DFT results

[r2SCAN on HSE06 geometries] zinc-blende gallium arsenide (F-43m), V_As-Mg_Ga, charge +1, spin 1/2, about C3v symmetry, nucleus: As with 4 Ga at 2.44 to 2.47 Å, 6.01 Å from the atom with the most spin, mean of 3 alike (remark: this charge is never the stable one; not fully relaxed; the isotropic part lacks core polarization; in a test radical the isotropic part was over 25% off the all-electron value): isotropic part of the ⁷⁵As hyperfine interaction = 9.30 MHz, axial hyperfine interaction parameter b for ⁷⁵As (where A∥ = a + 2b) = 3.26 MHz